DFT results

With r2SCAN+rVV10, we obtain for h-BN-like bulk AlN (layers kept flat) with 25 cat.% B overall and alternating B-containing and B-free basal planes (no external stress, supercell composition Al36B12N48) a Bader charge of Al (average) of 2.52 e, a Bader charge of B (average) of 2.26 e and a Bader charge of N (average) of -2.45 e.
With r2SCAN+rVV10, we obtain for vacancy-compensated Al-doped Hf0.5Zr0.5O2 (monoclinic, P21/c) with 18.8% Al on cation sites and 4.69% vacancies on O sites (fully relaxed Hf13Zr13Al6O61 supercell, one special quasi-random structure) a Bader charge of Al (average) of 2.59 e, a Bader charge of Hf (average) of 2.72 e, a Bader charge of Zr (average) of 2.68 e and a Bader charge of O (average) of -1.40 e.
Calculations on layered hexagonal (held flat) AlN with Sc on 8.33% of the cation sites (clamped to the wurtzite phase's (0001) plane at +3% biaxial strain, one quasi-random Al44Sc4N48 cell) with r2SCAN+rVV10 yield a Bader charge of Al (average) of 2.53 e, a Bader charge of Sc (average) of 1.86 e and a Bader charge of N (average) of -2.47 e.
With r2SCAN+rVV10, we obtain for m-phase HfO2 (P21/c) containing aluminum at 6.25% and tantalum at 6.25% of all cations (epitaxially strained to the (001) plane of the polar phase at 0% biaxial strain, in its own lowest-energy orientation, single Hf28Al2Ta2O64 SQS) a Bader charge of Al (average) of 2.60 e, a Bader charge of Hf (average) of 2.72 e, a Bader charge of Ta (average) of 3.04 e and a Bader charge of O (average) of -1.37 e.
Calculations on P21/c Hf0.5Zr0.5O2 co-doped with 6.25% Al and 3.12% Ge on the cation sublattice, charge-compensated by vacancies on 1.56% of O sites (fully relaxed Zr15Hf14Al2GeO63 supercell, one special quasi-random structure) with r2SCAN+rVV10 yield a Bader charge of Al (average) of 2.59 e, a Bader charge of Hf (average) of 2.72 e, a Bader charge of Zr (average) of 2.68 e, a Bader charge of Ge (average) of 2.54 e and a Bader charge of O (average) of -1.36 e.
Calculations on layered hexagonal (held flat) AlN with Zn on 16.7% of the cation sites and Ta on 8.33% of the cation sites (stress-free, one quasi-random Al36Zn8Ta4N48 cell) with r2SCAN+rVV10 yield a Bader charge of Al (average) of 2.52 e, a Bader charge of Zn (average) of 1.16 e, a Bader charge of Ta (average) of 2.57 e and a Bader charge of N (average) of -2.30 e.
Calculations on Al–Gd co-doped polar o-phase HfO2 (Pca2_1) with Al on 3.12% and Gd on 3.12% of cation sites, compensated by vacancies on 1.56% of O sites (fully relaxed Hf30AlGdO63 supercell, one special quasi-random structure) with r2SCAN+rVV10 yield a Bader charge of Al (average) of 2.58 e, a Bader charge of Hf (average) of 2.73 e, a Bader charge of Gd (average) of 2.21 e and a Bader charge of O (average) of -1.38 e.
With r2SCAN+rVV10, we obtain for Hf0.5Zr0.5O2:Al,Ce (antipolar Pbca, Al = 12.5% of cations, Ce = 6.25% of cations, compensating V_O = 3.12% of O sites) (fully relaxed Hf13Zr13Al4Ce2O62 supercell, one special quasi-random structure) a Bader charge of Al (average) of 2.59 e, a Bader charge of Hf (average) of 2.72 e, a Bader charge of Zr (average) of 2.69 e, a Bader charge of Ce (average) of 2.39 e and a Bader charge of O (average) of -1.38 e.
With r2SCAN+rVV10, we obtain for zinc blende Al0.67Sc0.33N with Ca on 4.17% of the cation sites and Si on 4.17% of the cation sites (stress-free, one quasi-random Al28Sc16Si2Ca2N48 cell) a Bader charge of Al (average) of 2.48 e, a Bader charge of Sc (average) of 1.86 e, a Bader charge of Ca (average) of 1.41 e, a Bader charge of Si (average) of 3.12 e and a Bader charge of N (average) of -2.26 e.
Calculations on wurtzite AlN with Ca on 16.7% of the cation sites and Zr on 16.7% of the cation sites ((0001) film at +1% biaxial strain, one quasi-random Al32Ca8Zr8N48 cell) with r2SCAN+rVV10 yield a Bader charge of Al (average) of 2.48 e, a Bader charge of Ca (average) of 1.44 e, a Bader charge of Zr (average) of 2.27 e and a Bader charge of N (average) of -2.27 e.
With r2SCAN+rVV10, we obtain for column-ordered wurtzite AlN with dopants occupying complete c-axis columns (Mg on 12.5% and Zr on 12.5% of all cation sites) (no external stress, supercell composition Al36Mg6Zr6N48) a Bader charge of Al (average) of 2.50 e, a Bader charge of Zr (average) of 2.31 e, a Bader charge of Mg (average) of 1.69 e and a Bader charge of N (average) of -2.37 e.
Calculations on antipolar orthorhombic (Pbca) HfO2 with Al on 12.5% of the cation sites and compensating vacancies on 3.12% of the O sites, with the dopants filling adjacent cation planes in turn, normal to the polar phase's c axis (no external stress, supercell composition Hf28Al4O62) with r2SCAN+rVV10 yield a Bader charge of Al (average) of 2.59 e, a Bader charge of Hf (average) of 2.72 e and a Bader charge of O (average) of -1.40 e.
With r2SCAN+rVV10, we obtain for Al-doped tetragonal (P42/nmc) Hf0.5Zr0.5O2 with Al on 12.5% of cation sites and compensating vacancies on 3.12% of O sites (epitaxially strained to the (001) plane of the polar phase at -2% biaxial strain, in its own lowest-energy orientation, single Hf14Zr14Al4O62 SQS) (remark: the tetragonal cell is distorted, and is tetragonal only on average) a Bader charge of Al (average) of 2.58 e, a Bader charge of Hf (average) of 2.72 e, a Bader charge of Zr (average) of 2.69 e and a Bader charge of O (average) of -1.39 e.
Calculations on wurtzite-type AlN with lithium substituted on 4.17% and titanium on 8.33% of the cation sites (fully relaxed Al42Ti4Li2N48 supercell, one special quasi-random structure) with r2SCAN+rVV10 yield a Bader charge of Al (average) of 2.50 e, a Bader charge of Ti (average) of 2.05 e, a Bader charge of Li (average) of 0.87 e and a Bader charge of N (average) of -2.39 e.
With r2SCAN+rVV10, we obtain for Al-doped tetragonal (P42/nmc) ZrO2 with Al on 6.25% of cation sites and compensating vacancies on 1.56% of O sites (epitaxially strained to the (111) plane of the polar phase at 0% biaxial strain, in its own lowest-energy orientation, single Zr30Al2O63 SQS) a Bader charge of Al (average) of 2.58 e, a Bader charge of Zr (average) of 2.69 e and a Bader charge of O (average) of -1.36 e.
With r2SCAN+rVV10, we obtain for vacancy-compensated Al-doped HfO2 (monoclinic, P21/c) with 6.25% Al on cation sites and 1.56% vacancies on O sites (epitaxially strained to the (111) plane of the polar phase at +2% biaxial strain, in its own lowest-energy orientation, single Hf30Al2O63 SQS) a Bader charge of Al (average) of 2.59 e, a Bader charge of Hf (average) of 2.72 e and a Bader charge of O (average) of -1.38 e.
Calculations on rock salt AlN with Ca on 4.17% of the cation sites and Hf on 4.17% of the cation sites (stress-free, one quasi-random Al44Ca2Hf2N48 cell) with r2SCAN+rVV10 yield a Bader charge of Al (average) of 2.54 e, a Bader charge of Hf (average) of 2.42 e, a Bader charge of Ca (average) of 1.37 e and a Bader charge of N (average) of -2.48 e.
With r2SCAN+rVV10, we obtain for zinc blende AlN doped with 41.7% In on the cation sites (fully relaxed Al28In20N48 supercell, one special quasi-random structure) a Bader charge of Al (average) of 2.49 e, a Bader charge of In (average) of 1.52 e and a Bader charge of N (average) of -2.09 e.
Calculations on wurtzite-type Al0.67Sc0.33N with magnesium substituted on 2.08% and titanium on 2.08% of the cation sites (fully relaxed Al30Sc16TiMgN48 supercell, one special quasi-random structure) with r2SCAN+rVV10 yield a Bader charge of Al (average) of 2.49 e, a Bader charge of Sc (average) of 1.88 e, a Bader charge of Mg (average) of 1.69 e, a Bader charge of Ti (average) of 2.05 e and a Bader charge of N (average) of -2.26 e.
Calculations on Gd-substituted wurtzite AlN (8.33% cation-site substitution) ((0001) film, -3% biaxial strain, one Al44Gd4N48 SQS) with r2SCAN+rVV10 yield a Bader charge of Al (average) of 2.50 e, a Bader charge of Gd (average) of 1.84 e and a Bader charge of N (average) of -2.44 e.
Calculations on AlN in the flat-layer P6_3/mmc-type hexagonal structure (planarity imposed), with Mg on 4.17% and Hf on 4.17% of cation sites (fully relaxed Al44Mg2Hf2N48 supercell, one special quasi-random structure) with r2SCAN+rVV10 yield a Bader charge of Al (average) of 2.53 e, a Bader charge of Mg (average) of 1.71 e, a Bader charge of Hf (average) of 2.36 e and a Bader charge of N (average) of -2.48 e.
Calculations on P21/c Hf0.5Zr0.5O2 co-doped with 6.25% Al and 3.12% Ce on the cation sublattice, charge-compensated by vacancies on 1.56% of O sites (fully relaxed Zr15Hf14Al2CeO63 supercell, one special quasi-random structure) with r2SCAN+rVV10 yield a Bader charge of Al (average) of 2.59 e, a Bader charge of Hf (average) of 2.72 e, a Bader charge of Zr (average) of 2.68 e, a Bader charge of Ce (average) of 2.40 e and a Bader charge of O (average) of -1.36 e.
Calculations on zinc blende Al0.75Sc0.25N doped with 16.7% Gd on the cation sites (fully relaxed Al28Sc12Gd8N48 supercell, one special quasi-random structure) with r2SCAN+rVV10 yield a Bader charge of Al (average) of 2.48 e, a Bader charge of Sc (average) of 1.85 e, a Bader charge of Gd (average) of 1.83 e and a Bader charge of N (average) of -2.21 e.
With r2SCAN+rVV10, we obtain for wurtzite AlN with Gd on 16.7% of the cation sites ((0001) film at +1% biaxial strain, one quasi-random Al40Gd8N48 cell) a Bader charge of Al (average) of 2.49 e, a Bader charge of Gd (average) of 1.88 e and a Bader charge of N (average) of -2.39 e.
With r2SCAN+rVV10, we obtain for w-Al0.75Sc0.25N with 6.25% Si and 2.08% compensating vacancies on the cation sublattice ((0001) film, -3% biaxial strain, one Al32Sc12Si3N48 SQS) a Bader charge of Al (average) of 2.50 e, a Bader charge of Sc (average) of 1.87 e, a Bader charge of Si (average) of 3.15 e and a Bader charge of N (average) of -2.33 e.
Calculations on zinc blende AlN doped with 41.7% Cr on the cation sites (fully relaxed Al28Cr20N48 supercell, one special quasi-random structure) with r2SCAN+rVV10 (remark: an electronic state is unsure) yield a Bader charge of Al (average) of 2.49 e, a Bader charge of Cr (average) of 1.51 e and a Bader charge of N (average) of -2.08 e.
With r2SCAN+rVV10, we obtain for AlN in the flat-layer P6_3/mmc-type hexagonal structure (planarity imposed), with Zn on 8.33% and Si on 8.33% of cation sites (lattice-matched in plane to wurtzite (0001), biaxially strained by +3%, one SQS supercell (Al40Zn4Si4N48)) a Bader charge of Al (average) of 2.53 e, a Bader charge of Zn (average) of 1.14 e, a Bader charge of Si (average) of 3.17 e and a Bader charge of N (average) of -2.47 e.
Calculations on zinc blende Al0.75Sc0.25N with Ca on 6.25% of the cation sites and compensating vacancies on 2.08% of the N sites (stress-free, one quasi-random Al33Sc12Ca3N47 cell) with r2SCAN+rVV10 yield a Bader charge of Al (average) of 2.48 e, a Bader charge of Sc (average) of 1.85 e, a Bader charge of Ca (average) of 1.40 e and a Bader charge of N (average) of -2.30 e.
With r2SCAN+rVV10, we obtain for wurtzite-type AlN with strontium substituted on 8.33% and hafnium on 8.33% of the cation sites (fully relaxed Al40Sr4Hf4N48 supercell, one special quasi-random structure) a Bader charge of Al (average) of 2.49 e, a Bader charge of Sr (average) of 1.42 e, a Bader charge of Hf (average) of 2.34 e and a Bader charge of N (average) of -2.39 e.
With r2SCAN+rVV10, we obtain for Zn-doped Al0.75Sc0.25N in the planar-constrained layered hexagonal phase (18.8% cation substitution, compensating vacancies at 6.25% of N sites) (fully relaxed Al27Sc12Zn9N45 supercell, one special quasi-random structure) a Bader charge of Al (average) of 2.50 e, a Bader charge of Zn (average) of 1.06 e, a Bader charge of Sc (average) of 1.88 e and a Bader charge of N (average) of -2.21 e.
With r2SCAN+rVV10, we obtain for wurtzite Al0.67Sc0.33N with 18.8% Be on the cation sublattice compensated by V_N on 6.25% of N sites (fully relaxed Al23Sc16Be9N45 supercell, one special quasi-random structure) a Bader charge of Al (average) of 2.49 e, a Bader charge of Sc (average) of 1.88 e, a Bader charge of Be (average) of 1.72 e and a Bader charge of N (average) of -2.29 e.
Calculations on wurtzite AlN with In on 33.3% of the cation sites ((0001) film at -1% biaxial strain, one quasi-random Al32In16N48 cell) with r2SCAN+rVV10 yield a Bader charge of Al (average) of 2.49 e, a Bader charge of In (average) of 1.55 e and a Bader charge of N (average) of -2.18 e.